Calculated properties

Crystal, Symmetry, Method, Surface energy σ [J/m^2]
Pb16FeZr15O48(11-1) surface, P1, r2SCAN, 1.12
ditungsten boride(103) surface, I4/mcm, RPBE, 3.06
Ho3TlC(100) surface, Pm-3m, r2SCAN+rVV10, 1.46
MgBe2P2(0001) surface, P-3m1, r2SCAN, 0.58